vdW-DF2 gives CaMg2WO6 [R3] (remark: doubtful) an effective mass of electrons of 3.25 mₑ. r2SCAN meta-GGA predicts that Ca2Sc3GaTe8 [Pm] (on the lattice of Ca2Al3GaTe8) (remark: without LO-TO splitting) has a highest-frequency Γ mode without LO–TO splitting of 319 1/cm.